crystal  system  theory  remark  result
a-SiO$_{2}$ (4.1 OH/nm²)  reaction AlHMe2 → AlC2H6* + H* (AlHMe2 = hydridodimethylaluminium) at a full inhibitor layer of (dimethylamino)trimethylsilane (bound by SiMe3(NMe2) + H* → SiC3H9* + C2H7N; 2.8 per nm²), less one molecule per cell,, 1.45 nm² cell  ωB97M-V//r2SCAN+rVV10  not checked against measurements; one patch of a glass that a learned potential made; the slab has a lower form  transition-state energy relative to the separated reactants -0.20 eV; activation energy E$_{a}$ referenced to the adsorbed state 0.78 eV; shift of the transition-state energy by the inhibitor, inhibited less uninhibited surface, each at its best site -0.03 eV; ΔE, separated reactants → adsorbed products -1.38 eV
a-HfO$_{2}$ (6.7 OH/nm²)  reaction [C6H5N]H* + Y(MeCp)3 → [C6H5N]Y(MeCp)2* + MeCpH (Y(MeCp)3 = tris(methylcyclopentadienyl)yttrium) at a full inhibitor layer of aniline (bound by aniline + OH* → C6H6N* + H2O; 4.2 per nm²), less one molecule per cell,, 1.19 nm² cell  optB88-vdW//r2SCAN+rVV10  not checked against measurements; an unconfirmed saddle; one patch of a glass that a learned potential made  transition-state energy relative to the separated reactants 1.02 eV; activation energy E$_{a}$ referenced to the adsorbed state 2.25 eV